First-principles data

a stepped Ru(10-15) slab with one Zn-for-Ru substitution in its topmost atomic plane was studied in RPBE on rescaled rev-vdW-DF2 geometries (remark: the same calculation in rev-vdW-DF2 missed its lab check on pure metals), where its substitution energy (Zn taken from solid Zn, Ru returned to solid Ru) equals -1.08 eV and its segregation energy (from the like site 3.9 Å deep, negative if this site is favored) equals -1.47 eV.